K2ThF6 in P-62m was studied in DFT (r2SCAN), where its average Bader charge of K equals 0.90 e, its average Bader charge of Th equals 3.03 e and its average Bader charge of F equals -0.80 e.
Within hybrid DFT (HSE06), Fe2CrGe in I4/mmm is found to have a calculated E_gap of 0.00 eV.